bare Ru(0001), reaction Ru(tmm)(CO)3 → Ru(tmm)(CO)2* + CO* (Ru(tmm)(CO)3 = tricarbonyl(trimethylenemethane)ruthenium) at a full inhibitor layer of 1-hexene (bound by BuCHCH2 → C6H11* + ½ H2; 4.4 per nm²), 1.57 nm² cell by rev-vdW-DF2//r²SCAN+rVV10 (remark: not checked against measurements; the inhibitors move aside, over an unknown barrier) -> ΔE_rxn (separated reactants → adsorbed products) 0.18 eV
Cl-covered m-HfO2(-111) (terminal: 2.3 nm⁻², bridging: 6.9 nm⁻²), MoO2Cl2 adsorbed, 1.31 nm² of surface per supercell by ωB97M-V//r²SCAN+rVV10 (remark: not checked against measurements; includes the strain of a crowded layer) -> non-dissociative adsorption energy (negative if bound) -0.52 eV
clean (110) surface of tungsten, reaction SiH3(NSi2H6) → SiH2(NSi2H6)* + H* at a full inhibitor layer of butanethiol (bound by BuSH → C4H9S* + ½ H2; 6.1 per nm²), less one molecule per cell,, 1.48 nm² surface unit cell, gas-phase pressure of 10 Pa by transition-state theory on rev-vdW-DF2//r²SCAN+rVV10 (remark: not checked against measurements; from a constrained structure, not a true saddle; its electronic state is in doubt; other bonds change too; the reference layer relaxed to a lower form; the top may be a constrained point on the way into the layer; with estimated vibrations) -> Arrhenius activation energy of the surface reaction starting from the adsorbed state at 250 °C 0.47 eV, log10 of the surface reaction rate constant relative to the adsorbed state, k in s⁻¹, T = 250 °C 7.5
amorphous SiO2 with 4.1 OH per nm², reaction O-H* + MoO2Cl2 → O-MoO2Cl* + HCl at a full inhibitor layer of phenylphosphonic acid (bound by PhPO3H2 + OH* → PC6H6O3* + H2O; 3.4 per nm²), less one molecule per cell,, 1.45 nm² cell, gas at 10 Pa by transition-state theory on r²SCAN+rVV10 (remark: not checked against measurements; one patch of a glass that a learned potential made; the slab has a lower form; with estimated vibrations) -> log10 of the site-normalised net rate (s⁻¹) at 250 °C, parallel reactions not considered -0.8, log10 of the site-normalised net rate (s⁻¹) at 400 °C, parallel reactions not considered -0.8, log10 of the site-normalised net rate (s⁻¹) at 550 °C, parallel reactions not considered -0.8
pristine (100) surface of TiN, reaction Ru(EtCp)2 → C14H17Ru* + H* (by C-H scission, on the surface's metal atoms; Ru(EtCp)2 = bis(ethylcyclopentadienyl)ruthenium) at a full inhibitor layer of octylphosphonic acid (bound by OctPO3H2 → PC8H18O3* + ½ H2; 5.0 per nm²), less one molecule per cell,, 1.78 nm² of surface per supercell by optB88-vdW//r²SCAN+rVV10 (remark: not checked against measurements; a lower path may exist; from a constrained structure, not a true saddle) -> ΔE‡ relative to the separated reactants 2.81 eV, E_TS(inhibited) − E_TS(uninhibited), each at its best site 2.60 eV
clean (111) surface of copper, reaction Ta(NtBu)(NMe2)3 → Ta(NtBu)(NMe2)2* + NMe2* (Ta(NtBu)(NMe2)3 = (tert-butylimido)tris(dimethylamido)tantalum) at a full inhibitor layer of butanethiol (bound by BuSH → C4H9S* + ½ H2; 6.1 per nm²), 1.48 nm² surface unit cell, gas-phase pressure of 10 Pa by transition-state theory on r²SCAN+rVV10 (remark: not checked against measurements; a higher saddle may lie on the way; a surface atom is drawn up, over an unknown barrier; from a constrained structure, not a true saddle; includes a rearrangement of the surface; with estimated vibrations) -> Arrhenius activation energy of the surface reaction starting from the adsorbed state at 250 °C 2.61 eV, log10(A / s⁻¹) for the reaction from the adsorbed state at 250 °C 10.5, log10 of the surface reaction rate constant relative to the adsorbed state, k in s⁻¹, T = 250 °C -14.7, log10 of the site-normalised forward rate (s⁻¹) at 250 °C, reverse step neglected -26.1